r²SCAN predicts that monoclinic SnSiGe (Cm, no. 8) has a mixing energy relative to SnSi2 and SnGe2 in the C2/m structure of 7.952 meV per atom.